Task: estimate the HSE06 on r²SCAN+rVV10 geometries result for a (111) MgO/CaO superlattice in the rock-salt structure (R-3m symmetry, alternating blocks of 1 and 1 cation planes, mechanically free) (remark: not checked against measurements).
Answer: calculated band-gap energy 6.2 eV

Task: estimate the r²SCAN+rVV10 result for polar orthorhombic (Pca21) HfO2 with Gd on 6.25% of the cation sites and compensating vacancies on 1.56% of the O sites ((111) film at -2% biaxial strain, one quasi-random Hf30Gd2O63 cell).
Answer: cell volume normalised by the number of cation sites 32.84 Å3, mean anion polar displacement (fluorite reference) 0.283 Å and mean biaxial stress (tension positive) -8.2 GPa

Q: What does transition-state theory on optB88-vdW//r²SCAN+rVV10 give for dichlorodimethylsilane adsorbed on bare TiN(100) (1.16 nm² cell) (remark: not checked against measurements)?
A: The Arrhenius Ea for molecular desorption at 250 °C is 1.33 eV, the decadic logarithm of the molecular desorption rate constant in s⁻¹ at 150 °C is 2.0, the decadic logarithm of the molecular desorption rate constant in s⁻¹ at 250 °C is 5.0, the decadic logarithm of the molecular desorption rate constant in s⁻¹ at 350 °C is 7.1 and the decadic logarithm of the molecular desorption rate constant in s⁻¹ at 450 °C is 8.5.

Task: estimate the DFT-r2SCAN result for an In atom (bonded to 5 O; 3.88 Å from the defect) at interstitial H (charge -1; as H on metal; nearest metals Zn at 1.6 Å, Zn at 1.7 Å, In at 3.3 Å, Zn at 3.4 Å and Zn at 3.4 Å) in amorphous InGaZnO4 of low density (5.24 g/cm³) (remark: such values missed their lab check, which had only other elements; a learned potential made the glass; usually not the lowest form at this charge).
Answer: ¹¹⁵In quadrupolar coupling constant C_Q 144 MHz and asymmetry parameter of the nuclear quadrupole interaction 0.53

Q: What does HSE06 on r²SCAN geometries give for an O atom (bonded to 2 In and 1 Ga; 2.83 Å from the defect) at interstitial H (charge -1; as H on metal; nearest metals In at 1.8 Å, In at 2.0 Å, Ga at 2.1 Å, In at 2.6 Å and In at 3.5 Å) in amorphous 4:2:3 indium-gallium-zinc oxide (remark: such values missed their lab check; a learned potential made the glass; usually not the lowest form at this charge)?
A: The ¹⁷O quadrupole coupling C_Q (eQV_zz/h) is 4.53 MHz.

Q: What does r²SCAN-D4//ωB97X-D3(BJ) give for the gas-phase ion-pair formation e⁻ + InCl2(SMe) → InCl2⁻ + SMe⁺ + e⁻ (remark: not checked against measurements)?
A: The thermochemical threshold Eth(0 K) is 8.53 eV.

Task: estimate the HSE06 ΔSCF on r²SCAN geometries result for the O atom (of those within 4 Å) whose 1s level changes most at an O vacancy (charge +2) in amorphous 1:1:2 indium-gallium-zinc oxide (remark: not checked against measurements; a learned potential made the glass; some sites aren't minima in HSE06; most sites include a lasting rearrangement of the glass).
Answer: 1σ of the O 1s CLS (N = 19 sites) 0.57 eV

Task: estimate the HSE06 ΔSCF on r²SCAN+rVV10 geometries result for an F atom (bonded to Mo, and to Hf of the surface; one of 3 alike) of intact adsorbed MoF6 on OH-terminated m-HfO2(-111) (terminal OH: 2.3 nm⁻², bridging OH: 2.3 nm⁻²) (adsorption density 0.76 nm⁻²) (remark: not checked against measurements; partly dissociated, with a bond stretched by over 18%).
Answer: F 1s CLS vs. Mo-bonded F in gas-phase MoF6 -3.20 eV

Task: estimate the HSE06-D3(BJ)//r²SCAN+rVV10 result for the reaction [C2H3O2]* + Hf(NMe2)4 → NMe2* + [C2H3O2]Hf(NMe2)3* (Hf(NMe2)4 = tetrakis(dimethylamido)hafnium) at a full inhibitor layer of acetic acid (bound by AcOH + OH* → C2H3O2* + H2O; 4.1 per nm²) on amorphous TiO2 with 4.1 OH per nm² (1.46 nm² cell) (remark: not checked against measurements; in the adsorbed product the ligand only bridges to the surface; one patch of a glass that a learned potential made).
Answer: ΔE_rxn (separated reactants → adsorbed products) -0.72 eV

Task: estimate the r²SCAN + a Boltzmann size-effect model result for SrCu2Ga (space group R-3m) ((10-11) top surface, current along [-12-10], single crystal with fully diffuse surfaces) (remark: not checked against measurements; its bulk resistivity comes from a calculation that missed its lab check).
Answer: resistivity of a 5 nm wide square wire at 295 K 25.1 μΩ·cm, resistivity of a 10 nm wide square wire at 295 K 17.2 μΩ·cm and resistivity of a 20 nm wide square wire at 295 K 13.4 μΩ·cm

Task: estimate the transition-state theory on PBEsol with r²SCAN+rVV10's prefactor result for a single Mo adatom on W(110) with Ni in a quarter of its top layer (remark: not checked against measurements; the added element's arrangement is assumed; the prefactor is assumed, and may be tenfold off).
Answer: per-path rate constant for adatom exchange with a surface atom at 25 °C 2.8e-12 s⁻¹, per-path rate constant for adatom exchange with a surface atom at 100 °C 2e-07 s⁻¹, per-path rate constant for adatom exchange with a surface atom at 250 °C 0.064 s⁻¹ and per-path rate constant for adatom exchange with a surface atom at 400 °C 73 s⁻¹

Q: What does rev-vdW-DF2//r²SCAN+rVV10 give for the reaction Ge2H6(g) → Ge2H5* + H* (dissociative adsorption) at two bonded surface atoms (bare Ge and bare Ge) on hydrogen-passivated germanium (110) surface outside the reaction site (surface supercell of 1.36 nm²) (remark: not checked against measurements)?
A: The E_ads before reaction (negative = bound) is -0.38 eV and the E_rxn (product vs. separated reactants) is -1.42 eV.